{"formula": "OH-terminated amorphous HfO2 (6.7 OH nm⁻²)", "case": "Cl atom (bonded to Si, and to Hf of the surface; one of 2 alike) of intact adsorbed SiMe2Cl2, coverage = 0.84/nm2", "xc": "PBEsol ΔSCF on r²SCAN+rVV10 geometries", "remark": "not checked against measurements; one small patch, and a learned potential made the glass; at best metastable, as a reacted form is lower; a bond of the surface opens", "core-level Cl 2p3/2 binding-energy shift (relative to Cl bonded to Si in gaseous SiMe2Cl2) [eV]": -2.88}
{"formula": "p(2×2)-O/Ir(111) (0.25 ML, fcc hollow)", "case": "Cl atom (bonded to Ta; Cl-Ta 2.28 Å; one of 2 alike) of intact adsorbed TaCl5, coverage = 0.98/nm2", "xc": "RPBE ΔSCF on r²SCAN+rVV10 geometries", "remark": "not checked against measurements; at best metastable, as a reacted form is lower; a bond of the surface opens", "ΔE_B(Cl 2p3/2) + Φ(adsorbate-free surface), relative to the average over 5 Cl bonded to Ta in gaseous TaCl5 [eV]": -2.12}